DFT results

CuMnTeO6 (Pc, #7) by r2SCAN+U → atomic volume 10.3 Å^3/atom
Sc4Os7Ge6 (Im-3m, #229) by r²SCAN → hyperbolic bandwidth 0.00 eV, chroma in the L*a*b* color space 4, CIE L* 74, color coordinate a* 4, b* (yellowness/blueness) -2, minimum principal-axis plasma energy ħω_p,min 2.42 eV
Rb3AuSn4 (Pmmn) by r2SCAN+rVV10 → enthalpy of formation -0.39 eV per atom
Nb5Ge3B (11-20) (P6_3/mcm, #193) by r²SCAN → surface energy γ 2.11 J m⁻²
CaNi2Cu3 (P6/mmm) by r²SCAN → intermediate principal plasma energy normalized to the largest 1, fraction of incident solar radiation absorbed by a flat surface 38 %, visible light transmittance of a film 10 nm thick 30 %, plasmonic quality factor −ε1/ε2 at 633 nm 0.32, reflectivity R(λ = 633 nm) 57 %, polarised reflectance contrast ΔR at 633 nm 14 points
NaScHfO4 (Pmc2_1, #26) by r2SCAN, at 300 K with vibrations → r2SCAN volume at room temperature including vibrational effects 12.21 Å^3/atom
ordered AlSb0.5As0.5 (P-4m2, #115) by PBEsol, with the gap widened to HSE06's → ε∞ (scissor-corrected to the HSE06 gap) 9.4, static dielectric constant ε0 with a scissor correction to the HSE06 gap 11.1
RaAg2GeS4 (110) (I-42m, #121) by r2SCAN+rVV10 → surface energy γ 0.66 J m⁻²
antiperovskite La3SnN by Eliashberg theory (on r2SCAN's linear response, with PBEsol's spin-orbit correction) → r2SCAN electronic specific heat coefficient γ, including any spin-orbit correction 11.89 mJ/(mol K²), anisotropic Eliashberg Tc (r2SCAN, with any spin-orbit correction) 1.9 K, electron-phonon coupling constant λ 0.599, isotropic Eliashberg Tc (r2SCAN, SOC-corrected where applicable) 1.9 K, r2SCAN pairing gap variation over the Fermi surface, with spin-orbit correction if any 37 %, r2SCAN London penetration depth λL in the clean limit, including any SOC correction 61 nm
MgSnF6 (R-3, #148), spin-unpolarized by r²SCAN → modulus of rigidity 32.1 GPa, E 65.8 GPa
Ba2PbCeO6 (R-3, #148) by HSE06, of the electrons alone, at long wavelengths → birefringence Δn 0.027, refractive index n 2.132
Rb2Ag2SnTe4 (Fmm2, #42) by PBEsol, with HSE06's band energies → share of electron resistivity from LA and TA phonon scattering (nearest 5%) 10 %, electron momentum relaxation time 26 fs, best-axis electron mobility from a full-matrix-element calculation 120 cm2/V·s, magnitude of the Seebeck coefficient at an electron concentration of 10¹⁸ cm⁻³ in that model 370 μV K⁻¹, HSE06 electron DOS effective mass 0.42 mₑ, ρ_acoustic/ρ_total for holes, to the nearest 5% 10 %
L12 Fe3Ga, double counting: fixed, bands: pbesol, kelvin: 600 by PBEsol+DMFT at 600 K with a fixed double counting → relative resistivity variation (assumed scattering rate 1/τ → 0.1/τ) 7 %, thermoelectric power factor S²σ of the paramagnetic phase at 600 K from DMFT 0.3 μW/(cm K²), paramagnetic DMFT electronic thermal conductivity at 600 K 13.6 W m-1 K-1
Cu3Ga3SiSe8 (P-4, #81) by HSE → calculated bandgap energy 1.99 eV
Pr3Si2S8I (C2/c, #15) by the Bethe-Salpeter equation for an X-ray absorption spectrum (on r2SCAN's bands) (remark: at one of S's 4 sites) → X-ray absorption cross section at the first maximum of the sulfur K edge from the Bethe–Salpeter equation 0.28 Mb
GeV4Se8 (I-4m2) by r²SCAN → calculated density 5.38 g cm⁻³, formation energy ΔEcp relative to the most competing phases 0 meV/atom, cohesive energy per atom 4.14 eV per atom, N(EF) 0.39 per eV per atom [observed: GeV4Se8 (cubic, F-43m): density = 5.787 g/cm³ (calculated from X-ray cell)]
InGeO3 (P-31m, #162) by HSE → calculated lowest direct bandgap 3.34 eV, calculated Eg (with SOC) 3.32 eV
Ca3CrS5 (P63/mcm), (21-32) surface by r²SCAN → surface energy γ 0.68 J m⁻²
Sr2YNbO6 (P21/c) by r2SCAN with independent particles and HSE06's gap, where absorption reaches 1 per μm (remark: by direct transitions alone, 0.20 eV above the indirect gap) → absorption onset (α = 1 μm⁻¹) 5.09 eV
Nb3Si2 (P4/mbm, #127) by r²SCAN → ⟨ε2^inter⟩ (λ = 800–2500 nm) 38.7, average 700–1350 nm optical absorption per particle volume for a small spherical nanoparticle in water 4.7 μm² per μm³, average 400–700 nm optical absorption per particle volume for a small spherical nanoparticle in water 13.3 μm² per μm³
LiSm2GaO (P4/mmm), (100) surface by r2SCAN+rVV10 → surface energy γ 1.29 J m⁻²
Sc4Ag3Ga (P4/mmm, #123), gap: HSE06, wavelength: 248, period: 100, width: 30, height: 150 by PBEsol, with independent particles → optical constant n of the film at a wavelength of 248 nm 2.25, imaginary refractive index k of the film at 248 nm 1.86
RhBO3 (R-3c, #167), temperature: 300, mass of: Rh, mass: 27.0 by Boltzmann equation in r2SCAN, with Rh's mass set to 27 → Tr(κph)/3 at room temperature from the phonon Boltzmann equation at the r2SCAN level, with one atomic species assigned a different mass 72.13 W m-1 K-1, largest principal value of the r2SCAN BTE lattice thermal conductivity tensor at room temperature with the mass of one element artificially altered 75.47 W m-1 K-1, lowest directional κL at room temperature (r2SCAN, phonon BTE, mass of one element altered) 70.46 W m-1 K-1, lattice thermal conductivity anisotropy κ_max/κ_min at room temperature with one element's mass changed (BTE, r2SCAN) 1.07, direction-averaged κL at room temperature without isotope scattering (r2SCAN phonon BTE, modified atomic mass for one element) 73.44 W m-1 K-1, mean fractional linewidth ⟨Γ/ω⟩ at room temperature from the phonon BTE (r2SCAN, one element assigned a different mass) 0.30 %
Sc3AuO (301) (I4/mcm, #140) by r²SCAN → surface energy γ 1.67 J m⁻²